Simulation summary

Compound, Space group, System, Method, Result
Sr5N2Se2, C2/m, pressurized to 8 GPa, r²SCAN, harmonic mean of the directional hole effective masses 0.881 m_0
C31H19N3, Cc, -1.5% biaxial strain in the (001) plane, r²SCAN+D3(BJ), harmonic mean of the directional hole effective masses 4.203 m_0; average in-plane stress (tensile positive) -0.118 GPa
Sc2Ni2O7, Fd-3m, -, PBEsol, harmonic mean of the directional hole effective masses 1.551 m_0
CN, Pnnm, pressurized to 16 GPa, TASK, harmonic mean of the directional hole effective masses 0.568 m_0